DFT results

A Cuᵢ center in zinc blende boron monophosphide in F4̄3m, #216 (charge state +1) was studied in DFT-HSE06, where its nearest-neighbor Cu–B distance (4 B atoms) equals 2.05 Å, its harmonic copper–boron stretch constant for the 4 closest boron atoms equals 6.7 eV/Å², its nearest-neighbor Cu–P distance (6 P atoms) equals 2.35 Å and its harmonic copper–phosphorus stretch constant for the 6 closest phosphorus atoms equals 4.4 eV/Å².